Simulation summary

When a (11-20) film of SrPbCl4 (about 8 Å thick ({110} on the underlying cubic axes), with Hg for the outermost Pb) is calculated with DFT (LDA), the ionization energy is 6.46 eV.
When the (010) surface of Ti2CN [Pmmn] (8.5 Å film) is calculated with DFT (PBEsol), the mean distance to the nearest neighbour is 2.054 Å, the distance between the film's outermost nuclei is 6.475 Å and the shortest distance between two atoms is 1.963 Å.
We ran MACE-MPA-0 (machine-learned potential) on In2Cu3Ag3 [Pmm2] and found that its bulk modulus is 84 GPa.
When the (001) surface of CoNiGeSi [P21] (13.6 Å film) is calculated with r2SCAN+rVV10, the density of states within about 0.2 eV of the Fermi level is 0.447 states/eV per atom.
When the (101) face of ZrHfN2 [I41/amd] (8.1 Å film) is calculated with DFT (LDA) (remark: doubtful: it includes the strain energy of another functional's geometry), the surface energy is 2.60 J/m2.
When TiO2 (rutile, P42/mnm) is measured, the mean surface energy is 2.2 J/m² (surface enthalpy). When the (001) face of baddeleyite TiO2 (9.9 Å film) is calculated with SevenNet-0 (machine-learned potential) (remark: doubtful: the cells may differ in a second way, such as a distortion that only some of them made, so their differences needn't come from the stated change), the surface energy is 0.61 J/m2.
We ran MACE-MPA-0 (machine-learned potential) on the (110) face of Ni3Pd [Pmmm] (8.3 Å film) and found that its surface energy is 1.80 J/m2.
We ran MACE-MPA-0 (machine-learned potential) on the (100) face of Ga5AsSb4 [I-4] (9.5 Å film) and found that its surface energy is 0.60 J/m2.